DFT results

Calculations on Ge$_{3}$Si$_{3}$C$_{4}$ in C2, monoclinic with GGA-PBEsol yield a density of states within about 0.4 eV of the Fermi energy of 0.151 states/eV per atom.
Calculations on W$_{Ti}$ in perovskite YTiO$_{3}$ (substitution level 1/8) with WC (remark: doubtful: it includes the strain energy of another functional's geometry) yield a substitutional energy of 5.04 eV.
Calculations on the (11-20) surface of ScHfP2 in R-3m (12.9 Å film) with GGA-PBEsol yield a density of states within about 0.2 eV of the Fermi energy of 0.438 states/eV per atom.
With B1WC, we obtain for Sb substituting for P (next to 2 Al and 2 B) in AlB2P2As in C2 (1 in 12) a calculated largest gap near E$_{F}$ of 1.304 eV and a calculated ε(lowest unoccupied) − ε(highest occupied) of 1.304 eV.